[DFT-r2SCAN] AlSe, sheet: lowest zone-center optical phonon frequency (negative if imaginary) = 63.74 cm^-1
[SevenNet-0 (machine-learned potential)] CaBi2TiO6 (R3): lowest zone-center optical phonon frequency (negative if imaginary) = 79.06 cm^-1
[DFT-r2SCAN] CdMg2S2Se (R3m): lowest zone-center optical phonon frequency (negative if imaginary) = 46.49 cm^-1
[DFT-PBEsol] YPdMn (Pmma) (remark: not the ground state; doubtful): lowest zone-center optical phonon frequency (negative if imaginary) = 71.91 cm^-1
[DFT-PBEsol] normal spinel Mg2TiO4: lowest zone-center optical phonon frequency (negative if imaginary) = 197.0 cm^-1, average electronic part of the relative permittivity = 3.777, static refractive index n(0) averaged over directions = 1.943, n_e − n_o = 0.000; vs measured: refractive index 1.959 (cubic, at 589 nm)
[DFT-PBEsol] NbZnCd2In3 (C2/m): lowest zone-center optical phonon frequency (negative if imaginary) = 13.91 cm^-1
[SevenNet-l3i5 (machine-learned potential)] Ni5TlP (P4/mmm): lowest zone-center optical phonon frequency (negative if imaginary) = 88.87 cm^-1
[PET-OMat-S+D3(BJ) (machine-learned potential)] C9H5F3MoO3 (P1), at 4 GPa: lowest zone-center optical phonon frequency (negative if imaginary) = 67.58 cm^-1
[PET-MAD-S 1.6 (machine-learned potential)] TaRu4Al3 (Cmmm): lowest zone-center optical phonon frequency (negative if imaginary) = 118.5 cm^-1
[GFN1-xTB (tight binding)] SiGe3 (P-4m2): lowest zone-center optical phonon frequency (negative if imaginary) = 70.91 cm^-1
[MACE-MPA-0 (machine-learned potential)] Sr2HfAsO6 (P21/c): lowest zone-center optical phonon frequency (negative if imaginary) = -93.33 cm^-1
[PET-OMat-S (machine-learned potential)] Sn7Ge4Pb (P3m1): lowest zone-center optical phonon frequency (negative if imaginary) = 22.31 cm^-1
[MACE-MPA-0 (machine-learned potential)] Ti4Ni3 (P6/mmm): lowest zone-center optical phonon frequency (negative if imaginary) = 126.4 cm^-1
[MACE-MPA-0 (machine-learned potential)] Ta3NbSn2S12 (P1): lowest zone-center optical phonon frequency (negative if imaginary) = 26.52 cm^-1
[MACE-MPA-0 (machine-learned potential)] NiIn2S4 (I-4): lowest zone-center optical phonon frequency (negative if imaginary) = 74.30 cm^-1
[PET-OMat-S (machine-learned potential)] Hf3ScP2 (P-4m2): lowest zone-center optical phonon frequency (negative if imaginary) = 91.45 cm^-1
[GFN1-xTB (tight binding)] Ag8Ga (I4/mmm): lowest zone-center optical phonon frequency (negative if imaginary) = 66.34 cm^-1
[GFN1-xTB (tight binding)] GaAl2P3 (P3m1), -1.6% uniaxial strain along [0001]: lowest zone-center optical phonon frequency (negative if imaginary) = 72.70 cm^-1
[DFT-PBEsol] ZrZn2Sb (I-4m2): lowest zone-center optical phonon frequency (negative if imaginary) = 81.67 cm^-1
[PET-OMAD-S (machine-learned potential)] ScPt2Cu (P4/mmm): lowest zone-center optical phonon frequency (negative if imaginary) = 114.0 cm^-1
[SevenNet-l3i5 (machine-learned potential)] Ag4BaAs2 (R-3m): lowest zone-center optical phonon frequency (negative if imaginary) = 10.34 cm^-1
[Tersoff (force field)] Ge7Si (P-4m2), +2% uniaxial strain along [100], other dimensions held: lowest zone-center optical phonon frequency (negative if imaginary) = 98.71 cm^-1
[PET-OMat-S+D3(BJ) (machine-learned potential)] XeC2O4F2 (C2/m), at 1 GPa: lowest zone-center optical phonon frequency (negative if imaginary) = 71.18 cm^-1
[SevenNet-0 (machine-learned potential)] MgZn5SiO8 (Immm): lowest zone-center optical phonon frequency (negative if imaginary) = 72.06 cm^-1